First-principles data

CoMo₂S₄ (space group C2/m, No. 12) (+2% (010) biaxial strain) was studied in LDA, where its density of states within about 0.2 eV of the Fermi level equals 0.513 states/eV per atom.

Within rigid-ion Morse (force field), Ti₃ZrO₈ (space group C222, No. 21) (+3% [001] uniaxial strain) is found to have a volume of 12.2 Å³ per atom.